Computed values

When an O atom (bonded to 2 In and 1 Ga; 3.28 Å from the defect) at interstitial H (charge -1; as a hydroxyl; nearest metals Ga at 2.3 Å, Ga at 2.3 Å, Ga at 2.7 Å, In at 2.8 Å and In at 2.9 Å) in amorphous InGaZnO_x (In/Ga/Zn molar ratio 2/3/1) is calculated with LAK on r2SCAN geometries (remark: such values missed their lab check; a learned potential made the glass; metals trap two of the electrons, and in HSE06 such forms are almost never as stable as charge +1), the quadrupole coupling C_Q of ¹⁷O is 5.03 MHz.
We ran LAK on r2SCAN geometries on an O atom (bonded to 4 In; 3.28 Å from the defect) at an O vacancy (charge 0; the missing O was bonded to 1 In and 3 Zn; nearest metals In at 1.8 Å, Zn at 1.9 Å, Zn at 2.1 Å, Zn at 2.7 Å and Zn at 3.7 Å) in amorphous InGaZnO_x (In/Ga/Zn molar ratio 5/1/6) (remark: such values missed their lab check; a learned potential made the glass) and found that its quadrupole coupling C_Q of ¹⁷O is 2.69 MHz.
When the wet-etch step in which aqueous F⁻ breaks the Si-O bond of the SiO2 cluster model Si(OSiH3)(OH)2-OSiH3 (6 further explicit waters, etchant at 1 mol/L, associative path) is calculated with ωB97M-V/SMD//B3LYP-D4 (remark: this method missed its lab check), the electronic energy of the reactant complex relative to the separated reactants is -62.8 kJ/mol, the electronic energy of the first transition state relative to the separated reactants (Si-F forms) is -46.7 kJ/mol, the electronic energy of the intermediate relative to the separated reactants (adduct) is -66.9 kJ/mol, the electronic energy of the second transition state relative to the separated reactants (Si-O breaks) is -15.8 kJ/mol and the electronic energy of the product complex relative to the separated reactants is -45.1 kJ/mol.
When ethanethiol adsorbed on clean GaSb(110) (coverage 0.63 per nm², intact) is calculated with r2SCAN+rVV10, the deformation energy of the surface is 0.14 eV, the deformation energy of the adsorbate is 0.01 eV, the interaction energy of the deformed adsorbate and surface is -1.13 eV and the nonlocal dispersion term of the adsorption energy is -0.26 eV.
When a Zn atom (bonded to 3 O and 1 H; to 4 O without the defect; 1.73 Å from the defect) at an O vacancy holding two H (charge 0; as two H on metals; the missing O was bonded to 1 In, 1 Ga and 2 Zn; nearest metals Zn at 1.9 Å, Zn at 2.0 Å, In at 2.2 Å, Ga at 2.3 Å and Ga at 3.6 Å) in amorphous InGaZnO_x (In/Ga/Zn molar ratio 1/4/1) is calculated with r2SCAN meta-GGA (remark: not checked against measurements; a learned potential made the glass; includes a lasting rearrangement of the glass; with the core hole its sign may differ), the initial-state Zn 1s binding-energy shift (relative to its element's mean in the defect-free film) is 0.72 eV and the initial-state Zn 1s binding-energy shift (relative to the same atom without the defect) is 0.74 eV.
When gaseous GaH2Ph (name: dihydrido(phenyl)gallium) is calculated with binary-encounter-Bethe (BEB) theory on G0W0 levels//ωB97X-D3(BJ) (remark: not checked against measurements), the total electron-impact ionization cross section at 70 eV is 18.1 Å², the total electron-impact ionization cross section at 100 eV is 17.5 Å², the total electron-impact ionization cross section at 200 eV is 13.9 Å², the total electron-impact ionization cross section at 500 eV is 8.31 Å² and the total electron-impact ionization cross section at 1000 eV is 5.12 Å².
When a Zn atom (bonded to 5 O; 3.86 Å from the defect) at an O vacancy holding one H (charge +1; as H on metal; the missing O was bonded to 2 In and 2 Zn; nearest metals In at 1.9 Å, Zn at 2.0 Å, Zn at 2.2 Å, In at 3.0 Å and Ga at 3.0 Å) in amorphous In-Ga-Zn oxide (In:Ga:Zn = 1:1:4) is calculated with HSE06 on r2SCAN geometries (remark: such values missed their lab check; a learned potential made the glass), the quadrupole coupling C_Q of ⁶⁷Zn is -31.3 MHz.
We ran HSE06 hybrid DFT on the titanium–phosphorus complex (Ti_{Hf}–P_{Si}) in zircon-type hafnium(IV) silicate (charge 0, spin 1/2, about C2v symmetry, nucleus: O with 1 Si at 1.63 Å, 1 Ti at 2.09 Å and 1 Hf at 2.21 Å, 2.09 Å from the atom with the most spin, mean of 2 alike) and found that its principal ¹⁷O hyperfine value (smallest in size) is 3.01 MHz, its principal ¹⁷O hyperfine value (middle in size) is 5.78 MHz, its principal ¹⁷O hyperfine value (largest in size) is 7.68 MHz and its core-polarization part of the isotropic ¹⁷O hyperfine coupling is -0.04 MHz.
We ran HSE06 (partly with r2SCAN force constants) + T-matrix and Boltzmann transport on a lead-for-carbon substitution in 3C-carborundum (charge +3, 3 unpaired electrons, no free-carrier scattering) (remark: the same calculation in r2SCAN missed its lab check on dopants that give free carriers; the defect's scattering is probably a little low; leaves out scattering by the defect's spin or reorientation; from a small supercell, whose images affect the defect strongly) and found that its threshold defect concentration (lowering the lattice thermal conductivity at 300 K by 10%) is 2.3e+18 cm⁻³ and its threshold defect concentration (lowering the lattice thermal conductivity at 300 K by 50%) is 3.1e+19 cm⁻³.
We ran LAK on W on Mo's site in a stack of amorphous Al2O3 between Mo(110) electrodes with 6.2 more O per nm² (in the electrode's outer plane at interface 1, at a site bonded to 6 Mo + 3 O, 8.9×10¹³ per cm²) (remark: one site in one model) and found that its Bader charge of the W atom is 0.62 e.
We ran r2SCAN molecular dynamics on the recoil ejection of Ga from the surface of clean In0.5Ga0.5As(110) (kick along the outward normal to the Ga atom, which has 3 Ga-As bonds to the surface and lies 0.84 Å below the highest atom, 1.46 nm² cell at 0 K, one trajectory after a recoil of 6.373 eV) and found that its rise of the Ga (at 13.94 fs) is 0.57 Å, its rise of the Ga (at 25.76 fs) is 1.02 Å, its rise of the Ga (at 41.8 fs) is 1.55 Å, its rise of the Ga (at 59.58 fs) is 2.08 Å, its rise of the Ga (at 75.15 fs) is 2.53 Å and its rise of the Ga (at 95.26 fs) is 3.06 Å.
We ran HSE06 on r2SCAN geometries on AlSb:Be (F-43m, [Be] = 1.1×10²¹ cm⁻³, 6.25% of the Al sublattice) (periodic array of neutral dopants, at the undoped r2SCAN+rVV10 lattice, no spin-orbit coupling) (remark: not checked against measurements) and found that its shift of the valence band edge on doping (aligned at the host's cores) is 0.143 eV, its spectral weight kept by the valence band edge is 99 %, its share of the valence band edge on Be is 1.2 %, its shift of the conduction band edge on doping (aligned at the host's cores) is 0.091 eV, its spectral weight kept by the conduction band edge is 99 % and its share of the conduction band edge on Be is 1.3 %.